Simulation summary

TiVMoMn (space group P4mm) | r²SCAN | average volume per atom: 14.7 Å^3/atom
Ca2Rh4GeSb3 (space group P-4m2) | r²SCAN | average volume per atom: 20.3 Å^3/atom